When an In atom (bonded to 6 O; 2.68 Å from the defect) at interstitial H (charge +1; as a hydroxyl; nearest metals In at 2.6 Å, In at 2.7 Å, In at 2.7 Å, Zn at 2.7 Å and Zn at 3.6 Å) in low-density a-InGaZnO4 model with ρ = 5.24 g·cm⁻³ is calculated with LAK on r2SCAN geometries (remark: such values missed their lab check, which had only other elements; a learned potential made the glass), the quadrupole coupling C_Q of ¹¹⁵In is -48 MHz.